DFT results

| crystal | system | functional | remark | result |
|---|---|---|---|---|
| amorphous In-Ga-Zn oxide (In:Ga:Zn = 3:1:1) | Ga atom (with a share of the trapped electrons; neighbours O at 1.91, 1.93, 2.06 and 2.23 Å; nearest metal In at 2.68 Å; 1.56 Å from the defect) at an O vacancy (charge 0; the missing O was bonded to 1 In and 2 Ga; nearest metals Ga at 1.6 Å, In at 1.7 Å, Ga at 2.4 Å, Zn at 2.6 Å and In at 3.4 Å) | HSE06 on r2SCAN geometries | such values missed their lab check; a learned potential made the glass | ⁷¹Ga C_Q 19.0 MHz; electric field gradient asymmetry parameter 0.13 |
| amorphous indium gallium zinc oxide with an atomic ratio of In:Ga:Zn = 1:1:2 | Ga atom (bonded to 4 O at 1.83 to 1.95 Å), defect-free, quenched sample 3 | LAK on r2SCAN geometries | such values missed their lab check; a learned potential made the glass | ⁷¹Ga C_Q -27.3 MHz |
| a-InGaZnO4 | Ga atom (bonded to 4 O; to 5 O without the defect; 2.29 Å from the defect) at an O vacancy (charge 0; the missing O was bonded to 1 In and 3 Ga; nearest metals Ga at 1.8 Å, Ga at 2.3 Å, Ga at 2.3 Å, In at 2.4 Å and Ga at 3.6 Å) | HSE06 on r2SCAN geometries | such values missed their lab check; a learned potential made the glass; it may ionize in a larger cell | ⁷¹Ga C_Q 30.6 MHz |
| amorphous gallium zinc oxide with an atomic Ga:Zn ratio of 1:1 | Ga atom (with a share of the trapped electrons; neighbours O at 1.83, 1.85 and 1.92 Å; nearest metal Zn at 2.51 Å; 1.6 Å from the defect) at an O vacancy holding one H (charge -1; as H on metal; the missing O was bonded to 2 Ga and 2 Zn; nearest metals Ga at 1.5 Å, Ga at 1.6 Å, Zn at 1.9 Å, Zn at 2.4 Å and Zn at 2.9 Å) | r²SCAN | such values missed their lab check; a learned potential made the glass; metals trap two of the electrons, and in HSE06 such forms are almost never as stable as charge +1 | ⁷¹Ga C_Q 19.3 MHz; electric field gradient asymmetry parameter 0.45 |
| amorphous In-Ga-Zn oxide (In:Ga:Zn = 5:1:6) | Ga atom (neighbours O at 1.81, 1.87, 1.93 and 1.98 Å; H at 1.83 Å; nearest metal In at 3.01 Å; 1.83 Å from the defect) at an O vacancy holding one H (charge +1; as H on metal; the missing O was bonded to 1 In, 1 Ga and 2 Zn; nearest metals Ga at 1.8 Å, Zn at 2.0 Å, In at 2.1 Å, Zn at 2.7 Å and Zn at 3.0 Å) | HSE06 on r2SCAN geometries | such values missed their lab check; a learned potential made the glass | ⁷¹Ga C_Q 16.3 MHz; electric field gradient asymmetry parameter 0.75 |
| amorphous gallium zinc oxide with an atomic Ga:Zn ratio of 5:1 | Ga atom (neighbours O at 1.88, 1.94, 1.97 and 1.98 Å; H at 1.68 Å; nearest metal Ga at 2.81 Å; 1.68 Å from the defect) at interstitial H (charge -1; as H on metal; nearest metals Ga at 1.7 Å, Ga at 2.0 Å, Ga at 2.5 Å, Zn at 2.9 Å and Ga at 3.1 Å) | LAK on r2SCAN geometries | such values missed their lab check; a learned potential made the glass; usually not the lowest form at this charge | ⁷¹Ga C_Q -10.4 MHz; electric field gradient asymmetry parameter 0.76 |
| amorphous indium gallium zinc oxide with an atomic ratio of In:Ga:Zn = 1:2:1 | Ga atom (bonded to 4 O; 3.29 Å from the defect) at an O vacancy holding two H (charge 0; as two H on metals; the missing O was bonded to 1 In, 2 Ga and 1 Zn; nearest metals Ga at 1.8 Å, Ga at 2.1 Å, In at 2.1 Å, Zn at 2.6 Å and Zn at 3.6 Å) | LAK on r2SCAN geometries | such values missed their lab check; a learned potential made the glass | ⁷¹Ga C_Q 18.3 MHz |
| amorphous In-Ga-Zn oxide (In:Ga:Zn = 1:3:2) | Ga atom (bonded to 5 O at 1.85 to 2.07 Å), defect-free, quenched sample 1 | HSE06 on r2SCAN geometries | such values missed their lab check; a learned potential made the glass | ⁷¹Ga C_Q 12.4 MHz |
| amorphous Ga2O3 | Ga atom (bonded to 5 O at 1.89 to 2.04 Å) (the higher in coupling of 2 such), defect-free, quenched sample 3 | r2SCAN with semicore states | such values missed their lab check; a learned potential made the glass | ⁷¹Ga C_Q 24.4 MHz |
| amorphous indium gallium oxide with an atomic In:Ga ratio of 1:5 | Ga atom (bonded to 6 O at 1.85 to 2.10 Å), defect-free, quenched sample 1 | r2SCAN with semicore states | such values missed their lab check; a learned potential made the glass | ⁷¹Ga C_Q -20.2 MHz |
| amorphous indium gallium oxide with an atomic In:Ga ratio of 3:1 | Ga atom (bonded to 4 O; 3.18 Å from the defect) at interstitial H (charge -1; as H on metal; nearest metals In at 1.9 Å, In at 2.0 Å, Ga at 2.8 Å, Ga at 3.2 Å and In at 3.4 Å) | LAK on r2SCAN geometries | such values missed their lab check; a learned potential made the glass; usually not the lowest form at this charge; the sign means little, as η is near 1 | ⁷¹Ga C_Q -17.8 MHz |
| amorphous indium gallium oxide with an atomic In:Ga ratio of 1:1 | Ga atom (bonded to 4 O; 2.63 Å from the defect) at interstitial H (charge +1; as a hydroxyl; nearest metals Ga at 2.5 Å, Ga at 2.6 Å, In at 2.7 Å, In at 3.0 Å and In at 3.0 Å) | r²SCAN | such values missed their lab check; a learned potential made the glass | ⁷¹Ga C_Q 9.8 MHz; electric field gradient asymmetry parameter 0.40 |
| amorphous indium gallium zinc oxide with an atomic ratio of In:Ga:Zn = 3:2:1 | Ga atom (bonded to 5 O at 1.87 to 2.08 Å), defect-free, quenched sample 1 | HSE06 on r2SCAN geometries | such values missed their lab check; a learned potential made the glass; the sign means little, as η is near 1 | ⁷¹Ga C_Q -3.2 MHz |
| amorphous In-Ga-Zn oxide (In:Ga:Zn = 2:1:2) | Ga atom (bonded to 5 O; 2.32 Å from the defect) at interstitial H (charge -1; as a hydroxyl; nearest metals Ga at 2.3 Å, In at 2.4 Å, Zn at 2.7 Å, In at 2.7 Å and Zn at 2.8 Å) | HSE06 on r2SCAN geometries | such values missed their lab check; a learned potential made the glass; it may ionize in a larger cell; metals trap two of the electrons, and in HSE06 such forms are almost never as stable as charge +1 | ⁷¹Ga C_Q -42.9 MHz |
| amorphous indium gallium zinc oxide with an atomic ratio of In:Ga:Zn = 1:3:6 | Ga atom (bonded to 4 O; 3.90 Å from the defect) at interstitial H (charge +1; as a hydroxyl; nearest metals Ga at 2.4 Å, Zn at 2.6 Å, Zn at 2.7 Å, Zn at 2.8 Å and Ga at 3.2 Å) | LAK on r2SCAN geometries | such values missed their lab check; a learned potential made the glass; the sign means little, as η is near 1 | ⁷¹Ga C_Q 9.1 MHz |
| amorphous indium gallium zinc oxide with an atomic ratio of In:Ga:Zn = 2:1:1 | Ga atom (bonded to 4 O; 2.67 Å from the defect) at an O vacancy holding one H (charge +1; as H on metal; the missing O was bonded to 2 In and 1 Ga; nearest metals In at 2.1 Å, In at 2.4 Å, Zn at 2.6 Å, Ga at 2.7 Å and Zn at 3.1 Å) | r²SCAN | such values missed their lab check; a learned potential made the glass; the sign means little, as η is near 1 | ⁷¹Ga C_Q -29.0 MHz; electric field gradient asymmetry parameter 0.98 |